compound, space group, case, theory, remark, result
AgGeF5, C2/c, -, r²SCAN, -, ρ 4.40 g cm⁻³; formation energy with respect to competing phases -26 meV/atom; atomization energy per atom 3.84 eV/atom
Ba3CO5, I4/mcm, -, r²SCAN, -, computed minimum direct band gap 4.26 eV
Ca4(CN2)N2, P-1, -, HSE06, -, net magnetic moment μ 0.00 Bohr magnetons per atom
NbInSi, P4/nmm, (001) surface, r²SCAN, -, electron work function 3.62 eV
Nb2PdS6, C2/m, -, r²SCAN+rVV10, -, ρ 4.46 g cm⁻³; formation energy with respect to competing phases 11 meV/atom; atomization energy per atom 5.01 eV/atom; electronic DOS g(E_F) 0.13 per eV per atom
As6GaIn5Te6Zn6, Pmm2, -, r²SCAN+rVV10, -, shear modulus μ 28 GPa; Young's modulus 71 GPa
Ni6Y5, Cmmm, (010) face, RPBE, -, DFT-RPBE adsorption energy E_ads of H -0.63 eV; RPBE-calculated adsorption energy E_ads for CO -1.81 eV; RPBE adsorption energy of H relative to that of CO 1.18 eV
ringwoodite (dimagnesium silicate), -, -, r²SCAN, with most of the surface rearranged, Wulff-averaged surface energy 1.72 J m-2; flatness of the Wulff polyhedron 1; elongation of the Wulff polyhedron 1; sphericity of the Wulff shape 0.96; formation energy of a 5 nm nanoparticle -2.899 eV/atom